First-principles data

Q: What does r2SCAN+rVV10 give for BaAuP in P63/mmc, No. 194?
A: The elastic modulus c11 is 136 GPa, the elastic modulus c12 is 41.6 GPa, the elastic modulus c13 is 41.5 GPa, the elastic modulus c33 is 94.9 GPa and the elastic modulus c44 is 35.7 GPa.

Q: What does r2SCAN give for Ca3Zn2Ge2 in C2/m, No. 12?
A: The elastic modulus c46 is 2.6 GPa.

Task: estimate the r2SCAN result for Ba8AuIn2 in C2/m, No. 12.
Answer: elastic modulus c44 11.7 GPa, elastic modulus c55 7.2 GPa, elastic modulus c66 13.1 GPa, elastic modulus c15 -2.5 GPa, elastic modulus c25 1.4 GPa and elastic modulus c35 -2.7 GPa

Q: What does r2SCAN give for BaAgAuGa2 in Imm2, No. 44?
A: The elastic modulus c44 is 32.6 GPa, the elastic modulus c55 is 22.6 GPa and the elastic modulus c66 is 11.9 GPa.

Task: estimate the r2SCAN result for Y2Ir2Cu in Immm.
Answer: elastic modulus c44 26.0 GPa, elastic modulus c55 39.9 GPa and elastic modulus c66 47.1 GPa

Q: What does r2SCAN give for YAlB4 in Pbam, No. 55?
A: The elastic modulus c11 is 510 GPa, the elastic modulus c12 is 61.2 GPa, the elastic modulus c13 is 44.9 GPa, the elastic modulus c22 is 511 GPa, the elastic modulus c23 is 50.1 GPa and the elastic modulus c33 is 335 GPa.

Task: estimate the r2SCAN result for CaPt3Si2 in C2/m.
Answer: elastic modulus c11 271 GPa, elastic modulus c12 117 GPa, elastic modulus c13 129 GPa, elastic modulus c22 228 GPa, elastic modulus c23 112 GPa and elastic modulus c33 212 GPa

Task: estimate the r2SCAN result for cubic perovskite rubidium calcium fluoride.
Answer: elastic modulus c11 121 GPa, elastic modulus c12 22.1 GPa and elastic modulus c44 20.9 GPa

Task: estimate the r2SCAN+rVV10 result for C4H8Br4O2Sn in Pbcn, No. 60.
Answer: elastic modulus c44 9.1 GPa, elastic modulus c55 7.2 GPa and elastic modulus c66 8.0 GPa

Q: What does r2SCAN give for Th2Ni17-type Y2Zn17?
A: The elastic modulus c11 is 181 GPa, the elastic modulus c12 is 57.3 GPa, the elastic modulus c13 is 47.0 GPa, the elastic modulus c33 is 193 GPa and the elastic modulus c44 is 57.7 GPa.

Q: What does r2SCAN give for phase Egg (AlSiO3(OH))?
A: The elastic modulus c44 is 146 GPa, the elastic modulus c55 is 165 GPa, the elastic modulus c66 is 96.8 GPa, the elastic modulus c15 is -35.8 GPa, the elastic modulus c25 is -35.0 GPa and the elastic modulus c35 is -7.1 GPa.

Q: What does r2SCAN+U give for MgFeGe2O6 in C2/c, No. 15?
A: The elastic modulus c11 is 226 GPa, the elastic modulus c12 is 86.7 GPa, the elastic modulus c13 is 84.1 GPa, the elastic modulus c22 is 205 GPa, the elastic modulus c23 is 95.9 GPa and the elastic modulus c33 is 256 GPa.

Q: What does r2SCAN give for Sr6AlIr2O12 in C2/m, No. 12?
A: The elastic modulus c44 is 68.7 GPa, the elastic modulus c55 is 67.8 GPa, the elastic modulus c66 is 88.8 GPa, the elastic modulus c15 is -0.8 GPa, the elastic modulus c25 is -0.3 GPa and the elastic modulus c35 is 1.2 GPa.

Q: What does r2SCAN give for KGdPdO3 in C2/m, No. 12?
A: The elastic modulus c44 is 25.3 GPa, the elastic modulus c55 is 31.3 GPa, the elastic modulus c66 is 66.5 GPa, the elastic modulus c15 is 19.4 GPa, the elastic modulus c25 is 6.2 GPa and the elastic modulus c35 is 3.0 GPa.

Task: estimate the r2SCAN+U+rVV10 result for K4W2OCl10 in I4/mmm, No. 139.
Answer: elastic modulus c11 34.7 GPa, elastic modulus c12 8.5 GPa, elastic modulus c13 13.8 GPa, elastic modulus c33 39.7 GPa, elastic modulus c44 12.4 GPa and elastic modulus c66 6.7 GPa

Q: What does r2SCAN give for Mg3ZnBi in P21/m, No. 11?
A: The elastic modulus c44 is 17.1 GPa, the elastic modulus c55 is 17.1 GPa, the elastic modulus c66 is 14.1 GPa, the elastic modulus c15 is 3.7 GPa, the elastic modulus c25 is 0.8 GPa and the elastic modulus c35 is 8.4 GPa.